Computed values

A Zn atom (neighbours O at 1.90, 1.97 and 2.03 Å; H at 1.71 Å; nearest metal Ga at 2.93 Å; 1.71 Å from the defect) at an O vacancy holding two H (charge 0; as two H on metals; the missing O was bonded to 2 In, 1 Ga and 1 Zn; nearest metals In at 2.1 Å, Zn at 2.2 Å, Ga at 2.3 Å, In at 2.6 Å and Zn at 3.0 Å) in amorphous InGaZnO$_4$ (a-InGaZnO$_4$) was studied in r2SCAN meta-GGA (remark: not checked against measurements; a learned potential made the glass; with the core hole its sign may differ), where its Zn 1s binding energy shift without final-state effects, relative to the Zn average in the defect-free film equals 0.74 eV and its ΔE$_B$(Zn 1s, initial state) with respect to the same site in the defect-free cell equals 0.65 eV.